| Compound | Case | Functional | Remark | Upper bound on log10(k∞/s⁻¹) at 200 °C | Upper bound on log10(k∞/s⁻¹) at 300 °C | Upper bound on log10(k∞/s⁻¹) at 400 °C |
|---|---|---|---|---|---|---|
| the gas-phase reaction SnCl2(py) → SnCl2 + pyridine | py: pyridine | a collision-limit estimate on ωB97M-V//PBE0-D3(BJ) | not checked against measurements | 7.4 | 9.3 | 10.6 |
| gas-phase reaction Hf(NHMe)(NMe2)3 → Hf(NMe2)3 + NHMe | - | a collision-limit estimate on PBE0-D3(BJ) | not checked against measurements | -24.9 | -17.3 | -12.0 |
| gas-phase reaction AlMe2(NC4H8) → AlMe2 + NC4H8 | NC4H8: pyrrolidino | a collision-limit estimate on ωB97M(2)//PBE0-D3(BJ) | not checked against measurements | -24.9 | -17.1 | -11.7 |
| the gas-phase reaction Ta(NtBu)Et3 → Ta(NtBu)Et2 + Et | - | a collision-limit estimate on r2SCAN-D4//PBE0-D3(BJ) | not checked against measurements | -12.2 | -6.7 | -2.8 |
| gas-phase reaction TiFCl3 → TiCl3 + F | - | a collision-limit estimate on r2SCAN-D4//PBE0-D3(BJ) | not checked against measurements | -44.6 | -33.8 | -26.3 |
| the gas-phase reaction TaF5(NCMe) → TaF5 + MeCN | NCMe: acetonitrile | a collision-limit estimate on PBE0-D3(BJ) | not checked against measurements | 8.1 | 9.7 | 10.9 |
| gas-phase reaction InH → In + H | - | a collision-limit estimate on r2SCAN-D4//PBE0-D3(BJ) | not checked against measurements; spin-orbit coupling is treated only roughly | -11.3 | -6.7 | -3.5 |
| gas-phase reaction AlMe(NH2)2 → AlMe(NH2) + NH2 | - | a collision-limit estimate on PBE0-D3(BJ) | not checked against measurements | -28.9 | -20.7 | -14.9 |
| gas-phase reaction TaF2(OH)3 → TaF2(OH)2 + OH | - | a collision-limit estimate on PBE0-D3(BJ) | not checked against measurements | -32.8 | -23.9 | -17.6 |
| gas-phase reaction SnH2Et2 → SnHEt2 + H | - | a collision-limit estimate on ωB97M-V//PBE0-D3(BJ) | not checked against measurements | -18.0 | -11.9 | -7.6 |
| the gas-phase reaction MgF2 → MgF + F | - | a collision-limit estimate on r2SCAN-D4//PBE0-D3(BJ) | not checked against measurements | -45.6 | -34.7 | -27.0 |
| gas-phase reaction MoF5 → MoF4 + F | - | a collision-limit estimate on ωB97M(2)//PBE0-D3(BJ) | not checked against measurements | -26.5 | -18.9 | -13.6 |
| gas-phase reaction Ti(SiH3)(NMe2)3 → Ti(NMe2)3 + SiH3 | - | a collision-limit estimate on PBE0-D3(BJ) | not checked against measurements | -7.6 | -3.1 | 0.1 |
| gas-phase reaction MgCp(hmds) → MgCp + hmds | hmds: bis(trimethylsilyl)amido | a collision-limit estimate on ωB97M-V//PBE0-D3(BJ) | not checked against measurements | -25.7 | -17.8 | -12.3 |
| gas-phase reaction Sb(OH) → Sb + OH | - | a collision-limit estimate on ωB97M-V//PBE0-D3(BJ) | not checked against measurements | -17.9 | -12.1 | -8.0 |
| the gas-phase reaction BiMe2(SiMe3) → BiMe2 + SiMe3 | - | a collision-limit estimate on ωB97M(2)//PBE0-D3(BJ) | not checked against measurements | -6.9 | -2.4 | 0.7 |
| gas-phase reaction Cr(tfac)3 → Cr(tfac)2 + tfac | tfac: trifluoroacetylacetonato | a collision-limit estimate on PBE0-D3(BJ) | not checked against measurements | -13.2 | -7.1 | -2.9 |
| the gas-phase reaction B(allyl)Cl2 → BCl2 + allyl | - | a collision-limit estimate on r2SCAN-D4//PBE0-D3(BJ) | not checked against measurements | -17.7 | -11.4 | -6.9 |
| gas-phase reaction CoEt(CO)4 → Co(CO)4 + Et | - | a collision-limit estimate on PBE0-D3(BJ) | not checked against measurements | 4.6 | 7.4 | 9.3 |
| gas-phase reaction Hf(NHiPr)(NMe2)3 → Hf(NMe2)3 + NHiPr | - | a collision-limit estimate on PBE0-D3(BJ) | not checked against measurements | -24.5 | -16.7 | -11.2 |
| the gas-phase reaction BMe → B + Me | - | a collision-limit estimate on CCSD(T)//PBE0-D3(BJ) | not checked against measurements | -24.8 | -17.5 | -12.4 |
| gas-phase reaction Zr(NHEt)(NMe2)3 → Zr(NMe2)3 + NHEt | - | a collision-limit estimate on r2SCAN-D4//PBE0-D3(BJ) | not checked against measurements | -21.1 | -14.1 | -9.1 |
| the gas-phase reaction BeH2 → BeH + H | - | a collision-limit estimate on ωB97M-V//PBE0-D3(BJ) | not checked against measurements | -28.0 | -20.2 | -14.7 |
| the gas-phase reaction [La(NHMe)3]2 → 2 La(NHMe)3 | - | a collision-limit estimate on ωB97M(2)//PBE0-D3(BJ) | not checked against measurements | -4.7 | -0.7 | 2.1 |